Calculated properties

Compound & Symmetry & Case & Theory & Remark & Result \\
\hline
CsZnBi & P4/nmm, no. 129 & - & PBEsol+D3(BJ) & - & cell volume per atom 32 Å^3/atom \\
CdSnSeTe & - & two-dimensional (2D) nanosheet & DFT-LDA & - & softest optical mode frequency at q = 0 (negative if unstable) 15.71 cm^-1 \\
Ca3Se2S & Pm, no. 6 & - & DD-r2SCANH & - & theoretical direct band gap 4.059 eV \\
NbMnAl & P6_3/mmc, no. 194 & spin polarisation off & rev-vdW-DF2 & doubtful: it includes the strain energy of another functional's geometry & E − E_FM (FM-initialized reference) 309.2 meV per Mn atom \\
MgLuCu2 & P4/mmm, no. 123 & - & MACE-MPA-0 (machine-learned potential) & - & Debye temperature from elastic constants 276.7 K \\
K2NaNF6 & Fm-3m, no. 225 & - & CAM-B3LYP & - & theoretical band gap 7.3 eV \\
ordered BaMnRhAs1.5P0.5 & C2, no. 5 & P = 1.5 GPa & r²SCAN & - & theoretical band gap 0.0 eV \\
V2Ir & I4/mmm, no. 139 & - & HSE12s & - & DOS within ~0.2 eV of E_F 0.836 states/eV per atom; mean carrier speed at the Fermi energy 4.247 10⁵ m/s \\
C10H8Cl2F2N2Pt & P-1, no. 2 & - & rVV10 & without LO-TO splitting & maximum zone-center phonon frequency (no LO-TO splitting) 3158 cm^-1 \\
MgZn6Te7 & R3m, no. 160 & - & PET-OMat-S (machine-learned potential) & without LO-TO splitting & maximum zone-center phonon frequency (no LO-TO splitting) 276 cm^-1 \\
PdPb3 & Pmmn, no. 59 & - & r²SCAN & - & cell volume per atom 27 Å^3/atom \\
C10H34N4Na2O22P4 & P-1, no. 2 & - & TASK & doubtful & hole conductivity effective mass (directional harmonic mean) 6.786 mₑ \\